First-principles data

When Nb4Pt [#12] is calculated with r2SCAN, the reflectance (450 nm) is 59 %, the reflectance (550 nm) is 64 %, the reflectance (633 nm) is 67 % and the reflectance (650 nm) is 67 %.